First-principles data

non-crystalline In–Ga–Zn oxide with [In]:[Ga]:[Zn] = 1:4:1, Ga atom (neighbours O at 1.86, 1.86, 1.86 and 1.87 Å; nearest metal Ga at 2.86 Å; 2.34 Å from the defect) at an O vacancy (charge +2; the missing O was bonded to 1 In and 3 Ga; nearest metals Ga at 2.1 Å, Ga at 2.2 Å, Ga at 2.3 Å, In at 2.5 Å and Ga at 3.1 Å) / HSE06 ΔSCF on r2SCAN geometries (remark: not checked against measurements; a learned potential made the glass; includes a lasting rearrangement of the glass; without the cell's charged background, about 0.2 eV higher per unit of positive charge) / Ga 2p core-level binding energy shift relative to the Ga average in the defect-free film: 0.47 eV
a-InGaZnO4, Ga atom (with a share of the trapped electrons; neighbours O at 1.92, 1.93 and 1.97 Å; nearest metal Zn at 2.63 Å; 1.55 Å from the defect) at an O vacancy holding one H (charge -1; as H on metal; the missing O was bonded to 1 In, 2 Ga and 1 Zn; nearest metals Ga at 1.5 Å, Zn at 1.7 Å, In at 2.4 Å, Ga at 2.5 Å and Ga at 2.9 Å) / LAK ΔSCF on r2SCAN geometries (remark: not checked against measurements; a learned potential made the glass; it may ionize in a larger cell; metals trap two of the electrons, and in HSE06 such forms are almost never as stable as charge +1; without the cell's charged background, about 0.2 eV higher per unit of positive charge) / Ga 2p core-level binding energy shift relative to the Ga average in the defect-free film: -0.47 eV
amorphous In-Ga oxide (In:Ga = 2:1), Ga atom (neighbours O at 1.83, 1.86 and 1.91 Å; H at 1.53 Å; nearest metal In at 3.01 Å; 1.53 Å from the defect) at an O vacancy holding two H (charge 0; as two H on metals; the missing O was bonded to 2 In and 2 Ga; nearest metals In at 1.9 Å, Ga at 2.1 Å, In at 2.1 Å, Ga at 2.9 Å and Ga at 3.4 Å) / r2SCAN ΔSCF (remark: not checked against measurements; a learned potential made the glass; includes a lasting rearrangement of the glass) / Ga 2p core-level binding energy shift relative to the Ga average in the defect-free film: -0.38 eV
amorphous Ga-Zn oxide (Ga:Zn = 5:1), Ga atom (neighbours O at 1.88, 1.92, 1.93, 1.94 and 1.97 Å; nearest metal Ga at 2.79 Å; 2.29 Å from the defect) at interstitial H (charge +1; as a hydroxyl; nearest metals Ga at 2.3 Å, Ga at 2.3 Å, Ga at 2.5 Å, Ga at 3.3 Å and Ga at 3.3 Å) / r2SCAN ΔSCF (remark: not checked against measurements; a learned potential made the glass; without the cell's charged background, about 0.2 eV higher per unit of positive charge) / Ga 2p core-level binding energy shift relative to the Ga average in the defect-free film: 0.35 eV